Simulation summary

r²SCAN+rVV10 gives Cs4ErY3Se8 (R-3m) an energy separation between the two highest valence bands of 0.00 eV.
r2SCAN gives TlTaO4 (P2/c, monoclinic) an energy separation between the two highest valence bands of 0.03 eV.
r²SCAN+rVV10 gives AlGePo (R-3m, rhombohedral) an energy separation between the two highest valence bands of 0.59 eV.
r²SCAN+rVV10 predicts that Cs2SnOS2 (C2/m) has an energy separation between the two highest valence bands of 0.01 eV.
r2SCAN predicts that LiBeN (P2_1/c, monoclinic) has an energy separation between the two highest valence bands of 0.31 eV.
r2SCAN predicts that MgSO4 (magnesium sulfate) (I-4, tetragonal) has an energy separation between the two highest valence bands of 0.00 eV.
r²SCAN+rVV10 gives In3AsSe2S (Pmn2_1, orthorhombic) an energy separation between the two highest valence bands of 0.04 eV.
r2SCAN gives Ba2LaSbO6 (Pn-3, cubic) an energy separation between the two highest valence bands of 0.00 eV.
r²SCAN+rVV10 gives C3H7NO (P-1) an energy separation between the two highest valence bands of 0.24 eV.
r²SCAN+rVV10 gives KSnBrF2 (P21/m) an energy separation between the two highest valence bands of 0.30 eV.
r²SCAN+rVV10 gives K2SrSnSe4 (I-42m, tetragonal) an energy separation between the two highest valence bands of 0.08 eV.
r²SCAN+rVV10 gives NaMgSbCl6 (P-31c, trigonal) an energy separation between the two highest valence bands of 0.00 eV.
r2SCAN gives raspite (lead tungstate) an energy separation between the two highest valence bands of 0.41 eV.
r2SCAN gives Hf2ON2 (P1, triclinic) an energy separation between the two highest valence bands of 0.14 eV.
r²SCAN+rVV10 predicts that Li2S2O6·2H2O (Pnma, orthorhombic) has an energy separation between the two highest valence bands of 0.00 eV.
r2SCAN gives BeThN2 (Cmcm, orthorhombic) an energy separation between the two highest valence bands of 0.74 eV.
r²SCAN+rVV10 gives Rb2PtBrCl3 (Amm2) an energy separation between the two highest valence bands of 0.05 eV.
r²SCAN+rVV10 gives LiBaHoTe3 (Cmcm, orthorhombic) an energy separation between the two highest valence bands of 0.01 eV.
r2SCAN predicts that SrPdO3 (C222_1, orthorhombic) has an energy separation between the two highest valence bands of 0.00 eV.
r²SCAN+rVV10 gives C10H13N3O (P-1, triclinic) an energy separation between the two highest valence bands of 0.07 eV.
r2SCAN gives TlMgPS4 (P2_1/m, monoclinic) an energy separation between the two highest valence bands of 0.06 eV.
r²SCAN+rVV10 predicts that Cs2CuVS4 (Fddd, orthorhombic) has an energy separation between the two highest valence bands of 0.00 eV.
r²SCAN+rVV10 gives Ca4BiNSe (Cmcm, orthorhombic) an energy separation between the two highest valence bands of 0.00 eV.
r²SCAN+rVV10 predicts that La6OsI10 (P-1, triclinic) has an energy separation between the two highest valence bands of 0.06 eV.